Within DFT-PBE, Bi incorporated on the Si sublattice (BiSi) in fluorite-type cobalt disilicide (substitution level 1/16) is found to have a near-Fermi-level density of states (DOS, window half-width ≈ 0.4 eV) of 0.352 states/eV per atom.
Within DFT-PBE, a neutral W vacancy defect (VW) in MoPt2-type WPt2 (27-atom supercell) is found to have a near-Fermi-level density of states (DOS, window half-width ≈ 0.4 eV) of 0.599 states/eV per atom.
Within DFT-PBEsol, CV2 (Pbcn, No. 60) is found to have a near-Fermi-level density of states (DOS, window half-width ≈ 0.4 eV) of 0.604 states/eV per atom.
Within DFT-PBEsol, In (indium metal) (Fm-3m, No. 225) is found to have a near-Fermi-level density of states (DOS, window half-width ≈ 0.4 eV) of 0.510 states/eV per atom.
Within PW91, PtPdSi (F-43m) is found to have a near-Fermi-level density of states (DOS, window half-width ≈ 0.4 eV) of 0.390 states/eV per atom.
Within GFN1-xTB (tight binding), a neutral Si-on-C antisite (SiC) (next to 1 Ge and 3 Si) in GeSiC (P3m1, No. 156) (24-atom supercell) is found to have a near-Fermi-level density of states (DOS, window half-width ≈ 0.4 eV) of 0.117 states/eV per atom.
Ru incorporated on the Ir sublattice (RuIr) in IrCuAl4 (I422, No. 97) (substitution level 1/4) was studied in r²SCAN+rVV10, where its near-Fermi-level density of states (DOS, window half-width ≈ 0.4 eV) equals 0.391 states/eV per atom.
A neutral O vacancy in rutile VO2 (P42/mnm) (24-atom cell) was studied in DFT-PBEsol, where its near-Fermi-level density of states (DOS, window half-width ≈ 0.4 eV) equals 0.570 states/eV per atom, its spin polarization near the Fermi level equals 48.89 %, its total spin moment per cell equals 8.047 μ_B and its max. atomic spin moment ms equals 1.327 μ_B.